First-principles data

nitrided SiO2 on the (0001) and (000-1) faces of 4H-SiC, Si atom (bonded to 3 O at 1.61 to 1.63 Å and 1 Si at 2.36 Å; 1.4 Å from the defect's centre; 3.5 Å into the amorphous SiO2 from the interface at the C face (000-1) of 4H-SiC) at an O vacancy (charge 0; 3.4 Å into the amorphous SiO2 from the interface at the C face (000-1) of 4H-SiC) in a stack by PBEsol ΔSCF on HSE06 geometries (remark: atoms' shifts narrowly missed their lab check; one small model of the interface; the frozen core made Si's shifts 12% too large in test molecules) => Si 2p core-level shift relative to the same atom in the defect-free structure -0.49 eV, Si 2p chemical shift due to initial-state effects, relative to the same atom in the defect-free system -0.10 eV, ΔEB^final(Si 2p), screening term only, vs. the same atom without the defect -0.39 eV
SiO2 on Si(111) (model 2), Si atom (bonded to 3 O at 1.59 to 1.89 Å and 1 Si at 2.35 Å; 3.3 Å from the defect's centre; 0.6 Å into the amorphous SiO2 from the interface) at a Si dangling bond (backed by three O) (charge +1; 1.0 Å into the amorphous SiO2 from the interface) in a stack by HSE06 ΔSCF (remark: atoms' shifts narrowly missed their lab check; one small model of the interface; the frozen core made Si's shifts 12% too large in test molecules) => Si 2p core-level shift relative to the same atom in the defect-free structure 1.24 eV